KAg₃S₂ [Fd3̄m], (110)-oriented surface by r2SCAN+rVV10 (remark: perhaps lowered by a distortion) -> surface energy 0.44 J/m2
Hg4In5Te [R-3m], (0001) surface by r2SCAN+rVV10 -> surface energy 0.59 J/m2
HgCrTeO6 [C2/c], (001) surface by r2SCAN meta-GGA -> surface energy 0.59 J/m2
In₂GeSe [I4̄2d], (102)-oriented surface by r2SCAN+rVV10 -> surface energy 0.64 J/m2